First-principles data

Formula	System	Method	Remark	Result
otherwise H-covered Si0.5Ge0.5(001)-2×1, strained to the lattice of Si (−2.0%)	reaction SiHCl3(g) → SiHCl2* + Cl* (dissociative adsorption) at the two atoms of one dimer (bare Si and bare Si), 2.36 nm² cell	rev-vdW-DF2//r²SCAN+rVV10	r2SCAN+rVV10 missed its lab check on barriers; one random arrangement of the alloy	activation barrier from the adsorbed state 0.28 eV; TS energy vs. separated reactants -0.12 eV; reverse activation energy 2.08 eV; overall energy barrier (largest rise from any state to a later one) 0.28 eV
a-Si3N4 with 4.3 NH2/nm² and 4.3 NH/nm²	etch step (*N)SiF3 + HF(g) + H2O(g) → *NH + H2O(g) + SiF4(g) (HF breaking the last Si-N back bond, with H2O as the proton's relay; once the site has reacted with 2 HF; the site also has a dative bond to *NH2), target Si starting with three Si–F bonds (1.61, 1.61, 1.63 Å) and two Si–N bonds (1.72, 2.15 Å), 1.72 Å bond severed, in-plane cell area 1.16 nm²	HSE06-D3(BJ)//r²SCAN+rVV10 with a ωB97M-V cluster correction	r2SCAN+rVV10 missed its lab check on barriers; a higher saddle may lie on the way; its edge-sharing tetrahedra may be unusually reactive; one patch of a glass that a learned potential made; one site of one small amorphous model; the surface is metastable, as it has a lower form	energy barrier from the adsorbed reactants to the transition state 1.50 eV; ETS (relative to separated reactants) 0.47 eV; transition-state energy relative to the adsorbed products 2.20 eV; effective activation energy Ea,eff (largest rise from any state to any subsequent state, desorption included) 1.50 eV
fluorinated silicate glass (SiOF) containing 7 at.% F (Si36F8O68 cell)	reaction Si-F + HCl → Si-Cl + HF of one molecule with one Si-F bond, reaction at the bond whose TS lies lowest of those examined	r²SCAN+rVV10	barely checked against measurements; the glass is a bond-switching model; probably about 0.2 eV too low, to judge by coupled cluster on molecules	Ea (from the molecule's lowest state next to the bond) 1.65 eV
otherwise hydrogen-covered germanium (001)-(2×1) surface	reaction Si2H6(g) → SiH3* + SiH3* (dissociative adsorption; SiH3 goes to the Ge atom and SiH3 to the Sn atom) at the two atoms of one dimer (bare Ge and bare Sn), cell cross-section 2.56 nm² parallel to the surface	RPBE//r²SCAN+rVV10	r2SCAN+rVV10 missed its lab check on barriers	activation barrier from the adsorbed state 0.62 eV; TS energy vs. separated reactants 0.83 eV; reverse activation energy 1.75 eV; overall energy barrier (largest rise from any state to a later one) 0.83 eV
α-cristobalite SiO2(101) with 4.9 single silanols per nm²	etch step (*NH)3SiF + HF(g) + H2O(g) → (*NH)2SiF2 + *NH2 + H2O(g) (HF breaking the Si-N back bond, with H2O as the proton's relay; NH in place of three of the site's O neighbours), 1.63 nm² cell	ωB97M-V//r²SCAN+rVV10 with a CCSD(T) cluster correction	r2SCAN+rVV10 missed its lab check on barriers; a lower path may exist	intrinsic activation energy (relative to the adsorbed reactant) 1.40 eV; ETS relative to the separated reactants 0.26 eV; reverse barrier from an intermediate 1.28 eV
Cu(100), with half a layer of Cl in fourfold hollows (c(2×2))	reaction Cl* + H2 → H* + HCl, 1.01 nm² cell	rev-vdW-DF2//r²SCAN+rVV10	r2SCAN+rVV10 missed its lab check on barriers	Ea from the adsorbed state 1.36 eV; apparent activation energy relative to the separated reactants 1.31 eV
Si(001)-(2×1):H surface with SB steps of the rebonded type, bare only at the reaction site	reaction GeH3C4H9(g) → GeH2C4H9* + H* (dissociative adsorption) at two neighbouring rebonded atoms at a step's foot (bare Si and bare Si), cell cross-section 4.73 nm² parallel to the surface	RPBE//r²SCAN+rVV10	r2SCAN+rVV10 missed its lab check on barriers; the saddle may be that of another motion	activation barrier from the adsorbed state 0.01 eV; TS energy vs. separated reactants 0.05 eV; reverse activation energy 2.09 eV; overall energy barrier (largest rise from any state to a later one) 0.05 eV
otherwise H-saturated Ge(110)	reaction H2Se(g) → SeH* + H* (dissociative adsorption) at two bonded surface atoms (bare Ge and bare Ge), cell cross-section 1.36 nm² parallel to the surface	rev-vdW-DF2//r²SCAN+rVV10	r2SCAN+rVV10 missed its lab check on barriers	activation barrier from the adsorbed state 0.29 eV; TS energy vs. separated reactants -0.34 eV; reverse activation energy 1.30 eV
a-TiO2 with a surface OH coverage of 4.1 per nm²	reaction O-H* + HfCp(OMe)3 → O-Hf(OMe)3* + CpH (HfCp(OMe)3 = (cyclopentadienyl)trimethoxohafnium), cell footprint 1.46 nm²	rev-vdW-DF2//r²SCAN+rVV10	r2SCAN+rVV10 missed its lab check on barriers; a higher saddle may lie on the way; one patch of a glass that a learned potential made	Ea from the adsorbed state 0.90 eV; apparent activation energy relative to the separated reactants -0.97 eV
Mo(110) (clean surface)	reaction Si(OH)(OtBu)3 → Si(OtBu)3* + OH* (Si(OH)(OtBu)3 = tris(tert-butoxy)(hydroxy)silane), cell footprint 1.12 nm²	optB88-vdW//r²SCAN+rVV10	r2SCAN+rVV10 missed its lab check on barriers; crowded by its periodic images; the adsorbed molecule has a nearly broken bond	Ea from the adsorbed state -0.02 eV
a-HfO2 with a surface OH coverage of 6.7 per nm²	reaction O-H* + HfCpCl3 → O-HfCl3* + CpH (HfCpCl3 = trichloro(cyclopentadienyl)hafnium), cell footprint 1.19 nm²	ωB97M-V//r²SCAN+rVV10	r2SCAN+rVV10 missed its lab check on barriers; one patch of a glass that a learned potential made	Ea from the adsorbed state 1.43 eV; apparent activation energy relative to the separated reactants -1.13 eV
AlN(10-10) fully covered by NH2 on the top Al sites and H on the top N sites, one per site	reaction N-H* + N-AlMe(OiPr)* → (N)2Al(OiPr)* + CH4 (later ligand exchange; following N-H* + AlMe2(OiPr) → N-AlMe(OiPr)* + CH4; the grafted Al is bonded to one N and one NH2 of the surface), cell cross-section 0.93 nm² parallel to the surface	HSE06-D3(BJ)//r²SCAN+rVV10	r2SCAN+rVV10 missed its lab check on barriers; may be largely strain	forward activation energy 1.65 eV; barrier for the back reaction of the adsorbed products 1.26 eV